DFT results

CdMo3 in Pm-3n | PBEsol | density of states within about 0.2 eV of the Fermi energy 0.601 states/eV per atom | shear modulus (VRH average) 76.33 GPa | E_VRH 206.1 GPa | second-order elastic constant C11 381.8 GPa | second-order elastic constant C12 153.2 GPa | second-order elastic constant C44 57.95 GPa
NbTaLu2N4O2 in Pm | B3LYP | calculated VBM–CBM gap 4.0 eV
W3V4 in I4/mmm, under +3.6% shear between [110] and [001] | r2SCAN | density of states within about 0.2 eV of the Fermi energy 0.959 states/eV per atom | energy difference ΔE with respect to the unstrained lattice 0.593 meV per atom | τ 1.070 GPa
MgCd7S4Se4 in P3m1 | GLLB-SC | calculated VBM–CBM gap 1.8 eV